With rev-vdW-DF2, we obtain for S diffusion along the coincidence interface of Ir(111) with two sheets of graphene (13:16 surface unit cell match, twist angle 13.9°, graphene strain -0.5% and -0.5%) (remark: the same calculation in r2SCAN missed its lab check; an idealized interface) a migration barrier of the S interstitial or interstitialcy (along [-101]) of 0.83 eV and a migration barrier of the S interstitial or interstitialcy (along [1-21]) of 0.83 eV.